Computed values

compound & symmetry & system & method & margin from the conduction edge up to the lowest empty d level by G0W0 from HSE06 [eV] \\
\hline
rocksalt MnSe & - & start: HSE06 & spin-polarised G0W0 from HSE06 & 0.44 \\
NaMnF4 & C2/m & start: HSE06 & spin-polarised G0W0 from HSE06 & 0.00 \\
BrCrS & Pmmn & start: HSE06 & spin-polarised G0W0 from HSE06 & 0.00 \\
perovskite CoF$_3$K & - & start: HSE06 & spin-polarised G0W0 from HSE06 & 0.42 \\
niobium vanadium fluoride NbVF$_6$ & P$\bar{1}$ & - & spin-polarised G0W0 from HSE06 & 0.00 \\
MnO2 & Fd-3m & start: HSE06 & spin-polarised G0W0 from HSE06 & 0.00 \\
chromium niobium oxide CrNbO$_4$ & Cmmm & start: HSE06 & spin-polarised G0W0 from HSE06 & 0.00 \\
cadmium nickel oxide CdNi$_2$O$_3$ & P$\bar{3}$m1 & start: HSE06 & spin-polarised G0W0 from HSE06 & 1.88 \\
CoFe$_2$O$_6$Si & R3 & start: HSE06 & spin-polarised G0W0 from HSE06 & 0.00 \\
iron chromium oxide FeCrO$_4$ & I$\bar{4}$ & start: HSE06 & spin-polarised G0W0 from HSE06 & 0.00 \\
cobalt fluoride CoF$_3$ & C2/c & - & spin-polarised G0W0 from HSE06 & 0.00 \\
cadmium manganese oxide CdMn$_2$O$_3$ & Cc & start: HSE06 & spin-polarised G0W0 from HSE06 & 4.78 \\
nickel cobalt oxide NiCoO$_3$ & R$\bar{3}$ & - & spin-polarised G0W0 from HSE06 & 0.00 \\
rubidium potassium iron fluoride Rb$_2$KFeF$_6$ & Fm$\bar{3}$m & start: HSE06 & spin-polarised G0W0 from HSE06 & 0.00 \\
O3-CrNaO$_2$ & - & - & spin-polarised G0W0 from HSE06 & 0.00 \\
iron oxide FeO & P2$_1$/c & start: HSE06 & spin-polarised G0W0 from HSE06 & 1.36 \\
zinc iron oxide Zn$_2$FeO$_3$ & I$\bar{4}$m2 & start: HSE06 & spin-polarised G0W0 from HSE06 & 3.19 \\